Calculated properties

crystal, space group, system, theory, remark, ¹⁷O quadrupolar coupling constant CQ [MHz], spin density integrated over the atom's Voronoi cell [electrons]
ordered Hf0.5Zr0.5O2, Pc, "Hf-site Sb, polar orthorhombic phase, Hf and Zr in alternate (001) planes, charge -2, spin 1/2, about C1 symmetry, nucleus: O with 2 Zr at 2.04 to 2.18 Å and 1 Sb at 2.09 Å, 4.76 Å from the atom with the most spin", r2SCAN on HSE06 geometries, "this charge is never the stable one; a lower, rearranged state exists", -3.41, 0.011